Simulation summary

## AgAuAl2S4 (space group I-4)
PET-MAD-S 1.6 (machine-learned potential) results
remark: doubtful: the cell and its end members may not have kept one structure
energy of mixing from AgAlS2 and AuAlS2 in the I-42d structure: -0.493 meV/atom